Formula & Case & Theory & Remark & Result \\
\hline
the aqueous oxidation of the Si-Si bond of SiHF2-SiH3 (a cluster model of silicon) by ClO⁻ & 3 further explicit waters, etchant at 1 mol/L, multistep oxidation & PBE0-D3(BJ)/SMD//B3LYP-D4 & this method missed its lab check; the change with temperature is unreliable; another path, with a much lower barrier, may be taken instead; a deeper minimum may come first, from which it would be higher; rough, as its top isn't a saddle; only the oxidant's O transfer was searched, and its Cl transfer may be much faster & log10(k$_{Eyring}$/s⁻¹) per bond at 80 °C with 1 mol/L etchant 5.6 \\
Si-O hydrolysis step in acidic wet etching of low-k OSG (modeled by the Si(CH$_{3}$)(OH)$_{2}$-OSiH$_{3}$ cluster) with aqueous H$_{3}$O⁺ & 1 explicit waters beyond the reactants, c(etchant) = 1 mol/L, associative & LC-ωPBE-D3(BJ)/SMD//B3LYP-D4 & this method missed its lab check; the change with temperature is unreliable; with so few waters the barrier may be far off & log10(k$_{Eyring}$/s⁻¹) per bond at 80 °C with 1 mol/L etchant -0.3; log10(k$_{Eyring}$/s⁻¹) per bond at 160 °C with 1 mol/L etchant 0.7 \\
aq. H$_{2}$O$_{2}$ oxidation of In(OH)$_{2}$(H$_{2}$O)-AsH$_{2}$ (In-As bond, InAs cluster model) & etchant 1 mol dm⁻³, 1 additional explicit solvent water, stepwise oxidation & r2SCAN-D4/SMD//B3LYP-D4 & this method missed its lab check; the change with temperature is unreliable; the metal has fewer neighbors than in many solids, so may react far more easily than its film; the metal may hold too few waters; ωB97M-V's barriers on metals are below measured ones & log10(k$_{Eyring}$/s⁻¹) per bond at 80 °C with 1 mol/L etchant 2.5 \\
wet-etch step in which HF and H$_{3}$O⁺ in water jointly break the W-O bond of the WO$_{3}$ cluster model WO$_{2}$(OH)-OWO$_{2}$OH & with 3 extra waters treated explicitly, 1 mol L⁻¹ preassembled etchant, metal first coordinates the incoming group & ωB97M-V/C-PCM//B3LYP-D4 & this method missed its lab check; the change with temperature is unreliable; rough, as its top isn't a saddle; the metal has fewer neighbors than in many solids, so may react far more easily than its film; the metal may hold too few waters; ωB97M-V's barriers on metals are below measured ones; forms with a further bridge, which can be much lower, were left out & log10 of the Eyring rate constant per bond (s⁻¹) at 80 °C and 1 M preassociated etchant 2.1 \\
aqueous cleavage of the Si-O bond of Si(OH)2-O in the ring Si(OH)2O(SiH2O)2 (a cluster model of strained SiO2) by two HF & associative reaction path, 1 M etchant as a preformed complex, 3 added explicit waters & ωB97M-V/C-PCM//B3LYP-D4 & this method missed its lab check; the change with temperature is unreliable & log10 of the Eyring rate constant per bond (s⁻¹) at 80 °C and 1 M preassociated etchant 1.5 \\
the aqueous cleavage of the Si-O bond of Si(OSiH3)(CH3)2-OSiH3 (a cluster model of a low-k organosilicate) by HF with H3PO4 & 3 further explicit waters, etchant at 1 mol/L, its parts already together, associative path & LC-ωPBE-D3(BJ)/SMD//B3LYP-D4 & this method missed its lab check; the change with temperature is unreliable & log10 of the Eyring rate constant per bond (s⁻¹) at 80 °C and 1 M preassociated etchant -1.2; log10 of the Eyring rate constant per bond (s⁻¹) at 160 °C and 1 M preassociated etchant -0.5 \\
the aqueous oxidation of the Si-Si bond of Si(OH)F-Si on an edge of a ten-atom cage cut from silicon and capped with H, as on a (100) face (a cluster model of silicon) by H2O2 with HF & 3 further explicit waters, etchant at 1 mol/L, its parts already together, multistep oxidation & r2SCAN-D4/SMD//B3LYP-D4 & this method missed its lab check; the change with temperature is unreliable & log10 of the Eyring rate constant per bond (s⁻¹) at 80 °C and 1 M preassociated etchant 4.5 \\
aqueous reaction of the H$_{2}$PO$_{4}$⁻ ion with B(OH)F-OSi(OH)$_{3}$ (a model cluster for borosilicate glass) that breaks the B–O bond & 1 M etchant, 3 more waters treated explicitly, associative channel & ωB97M-V/C-PCM//B3LYP-D4 & this method missed its lab check; the change with temperature is unreliable & log10(k$_{Eyring}$/s⁻¹) per bond at 80 °C with 1 mol/L etchant 6.2; log10(k$_{Eyring}$/s⁻¹) per bond at 160 °C with 1 mol/L etchant 7.5 \\
the aqueous cleavage of the Si-Si bond of SiH3-SiH3 (a cluster model of silicon) by HF2⁻ & 4 further explicit waters, etchant at 1 mol/L, associative path & PBE0-D3(BJ)/SMD//B3LYP-D4 & this method missed its lab check; the change with temperature is unreliable & log10(k$_{Eyring}$/s⁻¹) per bond at 80 °C with 1 mol/L etchant -2.9 \\
corner-site SiH-Si bond of a Si10 cluster model of H-terminated Si(111), oxidized in water by ClO⁻ & explicit solvation by 3 extra waters, 1 molar etchant, oxidation in more than one elementary step & r2SCAN-D4/SMD//B3LYP-D4 & this method missed its lab check; the change with temperature is unreliable; only the oxidant's O transfer was searched, and its Cl transfer may be much faster & log10(k$_{Eyring}$/s⁻¹) per bond at 80 °C with 1 mol/L etchant 4.9 \\
the aqueous cleavage of the Si-Si bond of SiH(OSiH3)2-SiH3 (a cluster model of silicon's native oxide) by OH⁻ with N(CH3)4⁺ & 3 further explicit waters, etchant at 1 mol/L, its parts already together, associative path & r2SCAN-D4/SMD//B3LYP-D4 & this method missed its lab check; the change with temperature is unreliable & log10 of the Eyring rate constant per bond (s⁻¹) at 80 °C and 1 M preassociated etchant 7.1 \\
splitting of the silicon–chlorine bond of Si(SiH$_{3}$)$_{3}$–Cl (a cluster mimicking silicon etched with a halogen) by HF$_{2}$⁻ in water & 1 M etchant, 4 more waters treated explicitly, associative channel & ωB97M-V/C-PCM//B3LYP-D4 & this method missed its lab check; the change with temperature is unreliable; rough, as its top isn't a saddle & log10(k$_{Eyring}$/s⁻¹) per bond at 80 °C with 1 mol/L etchant 8.5 \\
Si–Ge bond oxidation in SiH$_{2}$F-GeH$_{3}$ (SiGe model cluster) by aqueous HO$_{2}$⁻ & explicit solvation by 3 extra waters, 1 molar etchant, oxidation in more than one elementary step & r2SCAN-D4/SMD//B3LYP-D4 & this method missed its lab check; the change with temperature is unreliable; ωB97M-V's barriers for Ge and SiGe are far above those from measured etch rates & log10(k$_{Eyring}$/s⁻¹) per bond at 80 °C with 1 mol/L etchant 9.5 \\
Si–O bond cleavage in Si(OSiH$_{3}$)(OH)F-OSiH$_{3}$ (a cluster model of SiO$_{2}$) by H$_{2}$PO$_{4}$⁻ in aqueous solution & 1 M etchant, 3 more waters treated explicitly, associative channel & ωB97M-V/C-PCM//B3LYP-D4 & this method missed its lab check; the change with temperature is unreliable & log10(k$_{Eyring}$/s⁻¹) per bond at 80 °C with 1 mol/L etchant 6.4; log10(k$_{Eyring}$/s⁻¹) per bond at 160 °C with 1 mol/L etchant 5.6 \\
Si–Si bond scission in SiF$_{3}$-Si(SiH$_{3}$)(GeH$_{3}$)$_{2}$ (SiGe cluster model) by aqueous F⁻ & 1 M etchant, 3 more waters treated explicitly, associative channel & PBE0-D3(BJ)/SMD//B3LYP-D4 & this method missed its lab check; the change with temperature is unreliable & log10(k$_{Eyring}$/s⁻¹) per bond at 80 °C with 1 mol/L etchant 5.2 \\
aqueous-phase Si–Br bond breaking by F⁻ attack on a Si(SiH$_{3}$)$_{3}$–Br cluster representing silicon after halogen etching & 1 M etchant, 4 more waters treated explicitly, associative channel & r2SCAN-D4/SMD//B3LYP-D4 & this method missed its lab check; the change with temperature is unreliable; rough, as its top isn't a saddle & log10(k$_{Eyring}$/s⁻¹) per bond at 80 °C with 1 mol/L etchant 7.7 \\